{"formula": "PdCu3", "sg": "Pmm2", "xc": "AM05", "formation enthalpy [eV per atom]": -0.1}
{"formula": "IrPSe", "sg": "P213", "xc": "DFT (PBEsol)", "formation enthalpy [eV per atom]": -0.7}
{"formula": "TaRuNiAl", "sg": "P4mm", "xc": "DFT (r2SCAN)", "formation enthalpy [eV per atom]": -0.5}
{"formula": "MoAlC", "sg": "P4/nmm", "xc": "DFT (r2SCAN)", "formation enthalpy [eV per atom]": 0.1}
{"formula": "BaAlInSe2Te2", "sg": "Ama2", "xc": "PBEsol+D3", "remark": "doubtful: it includes the strain energy of another functional's geometry", "formation enthalpy [eV per atom]": -0.9}
{"formula": "CdZnSSe", "sg": "P-6m2", "xc": "DFT (r2SCAN)", "formation enthalpy [eV per atom]": -0.6}
{"formula": "HfTi2O", "sg": "Cmmm", "xc": "OFR2", "formation enthalpy [eV per atom]": -1.5}
{"formula": "Sc2CaSnO6", "sg": "R3", "xc": "DFT-LDA", "formation enthalpy [eV per atom]": -3.3}
{"formula": "VRuAgAu", "sg": "Pmmm", "xc": "DFT (r2SCAN)", "remark": "doubtful", "formation enthalpy [eV per atom]": 0.1}
{"formula": "Sc4Ag4Al3Ga", "sg": "Imm2", "xc": "optPBE-vdW", "formation enthalpy [eV per atom]": -0.4}
{"formula": "Ta2NbWRu2", "sg": "Cmmm", "xc": "DFT (r2SCAN)", "formation enthalpy [eV per atom]": -0.3}
{"formula": "titanium monosilicide", "sg": "Cmcm", "lab value": "TiSi (orthorhombic, Pnma): formation enthalpy -39.2 kcal/mol", "xc": "DFT-LDA", "formation enthalpy [eV per atom]": -0.9}